Computed values

trigonal yttrium scandium carbide (Y2ScC2) [P-3m1]; r2SCAN+D4; K0 61 GPa
Ta2VO6 [P42/mnm], temperature: 300, grain: 50, mass of: Ta, mass: 51.0; Boltzmann equation in r2SCAN+U, with Ta's mass set to 51 (remark: without scattering by spins); r2SCAN+U phonon thermal conductivity in the b direction at 300 K from the Boltzmann transport equation with one element's atomic mass changed 11.11 W/mK; lattice thermal conductivity along the c axis at 300 K (BTE, r2SCAN+U, one element's mass altered) 10.65 W/mK; average lattice thermal conductivity for a grain size of 50 nm at 300 K (BTE, r2SCAN+U, atomic mass of one element changed) 6.13 W/mK
elpasolite-type FeLiK2F6, (111) facet; r2SCAN; valence band maximum below the vacuum level 5.6 eV
tetragonal Zr2NbCd3 intermetallic [P4/mmm]; r2SCAN; net spin moment 0.0 μB/atom
Ca3Sc4O8 [P4332]; r2SCAN; spectral width of the transparent region above the lowest plasmon frequency 3.36 eV; width of the photon-energy interval showing hyperbolic behaviour 0.00 eV; chroma in the L*a*b* color space 44; CIE L* 24; a* 44; b* component in CIE L*a*b* color space 4
monoclinic PtBaP2O7 [C2/m]; r2SCAN+rVV10; net spin moment 0.0 μB/atom
monoclinic calcium samarium tantalum oxide (Ca2SmTaO6) [P21], temperature: 300; Boltzmann equation in r2SCAN; r2SCAN direction-averaged lattice thermal conductivity κL at 300 K 1.9 W/mK; lattice contribution to the thermal conductivity along the least conducting axis at 300 K, calculated by solving the BTE with the r²SCAN functional 1.80 W/mK; r2SCAN Boltzmann-transport lattice thermal conductivity anisotropy (highest/lowest direction) at 300 K 1.12; mean phonon Γ/ω (r2SCAN, 300 K) 4.6 %; off-diagonal share of the lattice thermal conductivity at 300 K from r2SCAN Boltzmann transport 30.99 %
tetragonal AlMg2SbN4 [I-4]; r2SCAN; crystal density 4.17 g/cm3; energy above the convex hull of competing phases 28 meV per atom; cohesive energy (E_coh) 4.39 eV atom⁻¹
VClF2 [C2/m], temperature: 300; r2SCAN+U+rVV10 (remark: without scattering by spins); largest principal value of the r2SCAN+U+vdW lattice thermal conductivity tensor at 300 K 9.5 W/mK; average lattice thermal conductivity of the isotopically pure crystal at 300 K (BTE, r2SCAN+U) 6.02 W/mK; lattice thermal conductivity along the a axis at 300 K from the Boltzmann transport equation with r2SCAN+U 1.04 W/mK; lattice thermal conductivity along the b axis at 300 K (BTE, r2SCAN+U) 7.52 W/mK; phonon thermal conductivity in the c direction at 300 K from the BTE with r2SCAN+U force constants 9.53 W/mK
tetragonal TiSr3GeO7 [I4mm]; r2SCAN; K0 152 GPa
tetragonal zirconium nitride (Zr4N3) [P4/mmm]; isotropic Eliashberg theory in r2SCAN; superconducting transition temperature from isotropic Eliashberg theory 15.4 K
orthorhombic NdAsSe [Pnma]; r2SCAN; V/N 24 Å³ per atom
cubic ZrTe2O6 [Pa-3]; r2SCAN+rVV10; K0 34 GPa
cubic strontium aluminum germanide (Sr4Al7Ge16) [P-43n]; r2SCAN; V/N 23 Å³ per atom
trigonal Ag5Zn3Al3 intermetallic [P3m1]; r2SCAN; crystal density 7.49 g/cm3; cohesive energy (E_coh) 2.70 eV atom⁻¹; electronic density of states at the Fermi level N(EF) 0.192 per eV per atom
cubic Cs2Si2Te2S3 [P213], temperature: 300; Boltzmann equation in PET-MAD, on a structure that the potential relaxed and DFT didn't; MLIP-BTE average phonon linewidth normalized by frequency at 300 K 9.51 %
HgAu2SnSe4 [I-4]; r2SCAN+rVV10; V/N 27 Å³ per atom
hexagonal hafnium bromide (HfBr2) [P63/mmc], temperature: 600, bands: hse06, carriers: holes, doping: 19; AMSET without the carriers' screening of phonons (r2SCAN's bands fitted to HSE06's, with spin-orbit coupling); Seebeck coefficient calculated with AMSET at 600 K and a hole concentration of 10¹⁹ cm⁻³ 405 μV K⁻¹; maximum p-type power factor at 600 K from AMSET 34.4 μW/(cm K²); maximum p-type power factor along the best axis at 600 K from AMSET 50.7 μW/(cm K²); AMSET p-type PF_best/PF_worst at 600 K and the optimal doping for the best axis 22.7; peak p-type ZT at 600 K with an assumed lattice thermal conductivity 1.34
tetragonal ordered MgTe0.8S0.2 [I-4m2]; Boltzmann equation in r2SCAN+rVV10; off-diagonal share of the lattice thermal conductivity at 300 K from r2SCAN Boltzmann transport 1.29 %; r2SCAN Boltzmann-transport lattice thermal conductivity anisotropy (highest/lowest direction) at 300 K 1.54; κ_lat along the lowest-conductivity axis (T = 300 K, r2SCAN+rVV10) 5.60 W/mK; average frequency-normalised phonon linewidth at 300 K (Boltzmann transport, r2SCAN) 0.91 %; r2SCAN BTE lattice thermal conductivity at 300 K, averaged over x, y and z 7.62 W/mK
rhombohedral lithium yttrium magnesium arsenide (LiY3MgAs4) [R3m]; r2SCAN+rVV10; crystal density 4.85 g/cm3; cohesive energy (E_coh) 4.68 eV atom⁻¹
monoclinic Cu3AsO4 [Pc], no spin; r2SCAN+U; formation enthalpy -0.9 eV atom⁻¹
triclinic copper osmium fluoride (CuOsF6) [P-1], temperature: 300; Boltzmann equation in the hybrid HSE06; average fractional linewidth Γ/ω at T = 300 K from the HSE06 phonon BTE 3.57 %; ratio of coherences' conductivity κC to total lattice thermal conductivity at 300 K (Boltzmann equation, HSE06) 7.39 %
monoclinic InZnCdOF5 [Pc]; r2SCAN+rVV10, averaged at 300 K; average effective mass of holes 14.42 m₀
tetragonal BeMg2Si3P6 [I-42d]; GW (G₀W₀@r2SCAN); calculated Eg 2.3 eV